{"formula": "low-density a-InGaZnO4 (ρ = 4.75 g/cm³)", "case": "Ga atom (with a share of the trapped electrons; neighbours O at 1.86, 1.87 and 2.00 Å; nearest metal In at 2.77 Å; 1.63 Å from the defect) at an O vacancy (charge 0; the missing O was bonded to 1 In and 1 Ga; nearest metals In at 1.6 Å, Ga at 1.6 Å, In at 3.2 Å, Zn at 3.6 Å and Ga at 3.8 Å)", "xc": "HSE06 ΔSCF on r2SCAN geometries", "remark": "not checked against measurements; a learned potential made the glass", "Ga 2p core-level binding energy shift relative to the Ga average in the defect-free film [eV]": -0.07}